crystal, symmetry, theory, "bandgap (r2SCAN, SOC included) [eV]"
Ta2Ru3Si2, R3m, r²SCAN+SOC, 0.43